Simulation summary

Calculations on an O atom (bonded to 2 In and 1 Ga; 3.56 Å from the defect) at interstitial H (charge +1; as a hydroxyl; nearest metals Ga at 2.4 Å, Zn at 2.6 Å, Ga at 2.6 Å, In at 2.7 Å and In at 2.7 Å) in a-InGaZnO₄ cooled at a rate of 270 × 10¹² K/s with LAK on r2SCAN geometries (remark: such values missed their lab check; a learned potential made the glass) yield a nuclear quadrupole coupling constant C_Q of ¹⁷O of 4.48 MHz.